Simulation summary

HSE06 predicts that an O vacancy with added 2 H near the interface of amorphous Al2O3 on amorphous InGa3Zn2O8 (1.2 Å into the amorphous Al2O3 from interface 1) (remark: one site in one model; the glass itself may hold the carrier; the passivant doesn't stay bonded at the defect; includes a wider rearrangement of the stack; its depth differs with its charge; this method missed its lab check) has a transition level above valence band of amorphous InGa3Zn2O8 (+4/+2) of 2.58 eV.
TASK predicts that extra H atom at an interstitial site near the amorphous HfO2/amorphous InGa3Zn2O8 interface (depth of 0.6 Å in amorphous InGa3Zn2O8 from interface 2, 1 O neighbor(s) in charge state +1, 1 Ga and 1 Hf neighbor(s) in charge state -1) (remark: one site in one model; the glass itself may hold the carrier; the same calculation in HSE06 missed its lab check) has a transition level above valence band of amorphous InGa3Zn2O8 (+1/-1) of 2.40 eV.